When the (130) surface of KY2CuS4 in Cmcm (another cut) is calculated with r2SCAN+rVV10 (remark: may be polar), the surface energy σ is 0.87 J m⁻².

When OsSi4P4 in P1 (gap: HSE06, wavelength: 589, thickness: 500) is calculated with r2SCAN+rVV10 with independent particles and HSE06's gap, at 589 nm, the sub-direct-gap refractive index n(589 nm) is 3.87 and the refractive-index anisotropy Δn at 589 nm (when below the direct energy gap) is 0.129.

When YZrGe in I4/mmm is calculated with r2SCAN+rVV10, the magnetic moment is 0.22 μB/atom.

We ran r2SCAN+rVV10 on CeSbH in P63/mmc and found that its mass density is 7.24 g cm⁻³, its formation energy ΔEcp relative to the most competing phases is 51 meV/atom and its E_coh per atom is 4.02 eV/atom.

We ran HSE06 with charged-cell correction on niobium-doped WS2 with a dopant concentration of 10^19.87 cm⁻³, grown at 900 °C and anion share 1 and found that its acceptor transition level relative to the VBM is 0.177 eV.

We ran rev-vdW-DF2 on SrCd2Br6 in P-31m and found that its enthalpy of formation is -1.28 eV/atom.

We ran r2SCAN+rVV10 on Lu3SbSe6 in Fdd2 and found that its magnetic moment is 0.00 μB/atom.

When Ca2Pd8As in P4/mmm (compare: mixture) is calculated with RPBE against the same mixture, the RPBE energy relative to the mixture of competing phases is 40 meV/atom.

We ran r2SCAN meta-GGA on Sr2HfSiO6 in Fm-3m and found that its clamped-ion permittivity ε∞ computed with the r2SCAN functional is 3.93.

We ran VASP (PBE) on In in −3% strained Ge(001) in the presence of Bi (Δμ = −0.25 eV) and found that its γ is 0.561 J m⁻², its mean value of the surface stress is -0.410 N/m, its distance to the nearest phase boundary is 0.25 eV and its seg. energy is -0.436 eV.

We ran DFT (PBEsol) on a layer of MgZnCd2Se4 on +1.1%-strained GaInAs2, starting with the cation plane and found that its absolute strain in the barrier layer is 0.0777 %.

We ran RPBE on a Pd2As3Se(001) slab in P2_1 and found that its RPBE ΔE_ads(*C) is 3.68 eV, its RPBE Ead(CH3) is 0.52 eV and its RPBE adsorption energy difference ΔE_C − ΔE_CH3 is 3.16 eV.